DFT results

Sr incorporated on the Zr sublattice in ordered Hf0.5Zr0.5O2 (#2) (ordered alloy) was studied in r2SCAN, where its Bader charge of the Sr atom in charge state 0 equals 1.58 e and its Bader charge of the Sr atom in charge state -2 equals 1.57 e.